Compound & Symmetry & System & Functional & Remark & Aluminum-27 A-tensor principal value closest to zero [MHz] & Intermediate-magnitude principal value of the ²⁷Al hyperfine tensor [MHz] & Principal ²⁷Al hyperfine coupling of largest magnitude [MHz] \\
\hline
wurtzite AlN & P63mc & Hf on Al's site next to Si on Al's site, charge +1, spin 1/2, about C1 symmetry, nucleus: Al with 4 N at 1.87 to 1.90 Å, 3.03 Å from the atom with the most spin & HSE06 & sensitive to the k-mesh; the isotropic part lacks core polarization & 37.4 & 38.1 & 38.7 \\